DFT results

Task: estimate the r²SCAN result for orthorhombic AlCuPd in Cmcm.
Answer: calculated band-gap energy 0.00 eV

Task: estimate the HSE result for triclinic V6AgO15 in P-1.
Answer: calculated band-gap energy 0.00 eV

Q: What does HSE give for tetragonal SnTl2Br6 in I4/m?
A: The calculated band-gap energy is 2.26 eV.

Q: What does HSE give for monoclinic CH8BeF4LiNO in P2_1/c?
A: The calculated band-gap energy is 8.02 eV.

Task: estimate the HSE result for hexagonal HoSrSi4N7 in P6_3mc (remark: 4f levels left out).
Answer: calculated band-gap energy 4.20 eV

Q: What does r2SCAN+rVV10 give for monoclinic Hg3SeS in P2_1/m?
A: The calculated band-gap energy is 0.80 eV.

Q: What does HSE give for monoclinic MnRb2I4 in P2_1/m?
A: The calculated band-gap energy is 4.39 eV.

Task: estimate the HSE result for orthorhombic USCl3 in Imma.
Answer: calculated band-gap energy 2.13 eV

Task: estimate the HSE result for cubic YSr2SbO6 in Fm-3m.
Answer: calculated band-gap energy 5.50 eV

Q: What does HSE give for orthorhombic BeCs2SiS4 in Fddd?
A: The calculated band-gap energy is 4.42 eV.

Q: What does HSE give for monoclinic MnAgCsCl4 in P2_1/m?
A: The calculated band-gap energy is 4.44 eV.

Task: estimate the HSE result for monoclinic AuAg5Se4 in C2/m.
Answer: calculated band-gap energy 0.00 eV

Q: What does HSE give for tetragonal CrOF3 in P4_1?
A: The calculated band-gap energy is 3.94 eV.

Q: What does r2SCAN+rVV10 give for triclinic Lu2Te5O13 in P-1?
A: The calculated band-gap energy is 3.33 eV.

Task: estimate the HSE result for AgAuTe2 in P4/mmm.
Answer: calculated band-gap energy 0.00 eV

Q: What does HSE give for monoclinic RhLiCl4 in P2/m?
A: The calculated band-gap energy is 2.73 eV.

Task: estimate the HSE result for monoclinic CeTl3Sb2S6 in C2/m.
Answer: calculated band-gap energy 1.29 eV

Task: estimate the HSE result for monoclinic C16H8Br2N2 in Cc.
Answer: calculated band-gap energy 2.91 eV

Q: What does r²SCAN give for orthorhombic CrAuGeS3 in Cmcm?
A: The calculated band-gap energy is 0.27 eV.

Q: What does HSE give for Rb3Pb2NpS6 in C2/m?
A: The calculated band-gap energy is 1.43 eV.

Task: estimate the HSE result for rhombohedral Ga3KFr2F12 in R-3m.
Answer: calculated band-gap energy 7.87 eV

Task: estimate the r²SCAN result for monoclinic BiCo3La6 in P2_1/m.
Answer: calculated band-gap energy 0.00 eV

Q: What does HSE give for trigonal CePbKBr6 in P-31c?
A: The calculated band-gap energy is 4.83 eV.

Q: What does HSE give for monoclinic PdBiCsF6 in Cm?
A: The calculated band-gap energy is 3.43 eV.